Calculated properties

In experiments on GeTe (R3m), the bulk modulus is 49.9 GPa. With PBEsol, Reuss's bound, as under hydrostatic pressure, we obtain for rhombohedral germanium monotelluride an incompressibility of 42 GPa.

Calculations on CaBi(BO3)2 in R-3 with DFT (r2SCAN) yield a net spin moment of 0.00 μB/atom.

Calculations on CrH2Br6 in C2/c with r²SCAN+U+rVV10 yield a V/N of 26.3 Å³ per atom.

Calculations on substitutional Pb on the Hf site in monoclinic hafnia (in the growth that favours it most) with r²SCAN with HSE06 band edges (remark: further charges may be stable) yield a ΔEf(q = 0) with the Fermi energy at the VBM of 1.17 eV, a ΔEf(q = -1) with the Fermi energy at the VBM of 4.41 eV and a ΔEf(q = -2) with the Fermi energy at the VBM of 7.44 eV.